Computed values

We ran r²SCAN+rVV10 on the reaction Al-O + NH3 → Al-NH2 + H-O of one molecule with one Al-O bond in a-HfAl2O5 (at one 1.83 Å bond picked for a low transition state and for a low product, with the attacked Al bonded to 4 O, and the leaving O to 2 Al and 1 Hf at angles of 109° and 132° to the bond, in the product) (remark: a learned potential made the glass; other bonds change too) and found that its leaving-group distance d(Al–O_lg) at the attacked Al is 2.39 Å, its distance of the molecule's nitrogen atom from the attacked aluminum atom is 1.90 Å, its separation between the incoming molecule's N and the transferred H is 3.34 Å and its r(leaving O···transferred H) is 1.02 Å.
When the reaction Al-O + H2S → Al-SH + H-O of one molecule with one Al-O bond in amorphous Al2O3 (at one 1.88 Å bond picked for a low transition state and for a low product, with the attacked Al bonded to 5 O, and the leaving O to 3 Al at angles of 94° and 131° to the bond, in the product) is calculated with r²SCAN+rVV10 (remark: a learned potential made the glass; other bonds change too; the attacked bond doesn't fully break), the leaving-group distance d(Al–O_lg) at the attacked Al is 2.30 Å, the distance of the molecule's sulfur atom from the attacked aluminum atom is 2.55 Å, the separation between the incoming molecule's S and the transferred H is 2.23 Å and the r(leaving O···transferred H) is 0.99 Å.
We ran r²SCAN+rVV10 on the reaction Al-O + H2O → Al-OH + H-O of one molecule with one Al-O bond in a-Al2SiO5 (at the saddle point for one 1.92 Å bond chosen for a low-lying saddle, Al under attack bound to 5 O, departing O bound to 3 Al at 124° and 127° from the bond) (remark: a learned potential made the glass; a higher saddle may lie on the way) and found that its leaving-group distance d(Al–O_lg) at the attacked Al is 2.78 Å, its distance of the molecule's oxygen atom from the attacked aluminum atom is 1.81 Å, its separation between the incoming molecule's O and the transferred H is 1.24 Å and its r(leaving O···transferred H) is 1.18 Å.
When the reaction Al-O + H2O → Al-OH + H-O of one molecule with one Al-O bond in a-MgAl2O4 (in the pre-reaction complex at one representative 1.78 Å Al–O bond, attacked Al coordinated by 4 O, leaving O by 3 Al at 112° and 117° to that bond) is calculated with r²SCAN+rVV10 (remark: a learned potential made the glass; other bonds change too), the leaving-group distance d(Al–O_lg) at the attacked Al is 1.77 Å, the distance of the molecule's oxygen atom from the attacked aluminum atom is 2.86 Å, the separation between the incoming molecule's O and the transferred H is 0.98 Å and the r(leaving O···transferred H) is 2.99 Å.